Calculated properties

Calculations on the etch step (*Si)2(*SiH)SiF + HF(g) + H2O(g) → (*Si)(*SiH)SiF2 + *SiH + H2O(g) (HF breaking the Si-Si back bond, with H2O as the proton's relay; biaxially strained by +2%) on Si(100)-(2×1), with one H on each dimer atom (1.23 nm² cell) with HSE06-D3(BJ)//r2SCAN+rVV10 (remark: its k-points omit Γ, so the gap may be too wide) yield a calculated gap of the thin slab with its surface states (before the step) of 2.05 eV, a highest occupied level of the slab (before the step, relative to vacuum) of -5.87 eV, a lowest unoccupied level of the slab (before the step, relative to vacuum) of -3.83 eV, a calculated gap of the thin slab with its surface states (after the step, with any gaseous product gone) of 2.17 eV, a highest occupied level of the slab (after the step, with any gaseous product gone, relative to vacuum) of -6.02 eV and a lowest unoccupied level of the slab (after the step, with any gaseous product gone, relative to vacuum) of -3.85 eV.
With HSE06-D3(BJ)//r2SCAN+rVV10, we obtain for the etch step (*N)2SiF2 + HF(g) → (*N)SiF3 + *NH (HF breaking the Si-N back bond; once the site has reacted with 1 HF; the site also has a dative bond to *NH2) on β-Si3N4(0001) surface with 6.0 F atoms and 6.0 NH groups per nm² (1.50 nm² supercell) (remark: one edge is a state of the slab's back) a calculated gap of the thin slab with its surface states (before the step) of 5.01 eV, a highest occupied level of the slab (before the step, relative to vacuum) of -7.13 eV, a lowest unoccupied level of the slab (before the step, relative to vacuum) of -2.12 eV and a calculated gap of the thin slab with its surface states (at the transition state) of 4.98 eV.
Calculations on the etch step (*O)3Si(CH3) + HF(g) + HF(g) → (*O)2SiF(CH3) + *OH + HF(g) (HF breaking the Si-O back bond, with a second HF as the proton's relay) on amorphous SiO2 slab with 4.1 Si-bound CH3 groups per nm² of surface (reaction site: Si, initial bonds to O: 1.62, 1.64 and 1.67 Å, to C: 1.85 Å, bond broken: 1.62 Å, cell area: 1.45 nm²) with r2SCAN+rVV10 (remark: one patch of a glass that a learned potential made; one site of one small amorphous model) yield a calculated gap of the thin slab with its surface states (before the step) of 6.14 eV.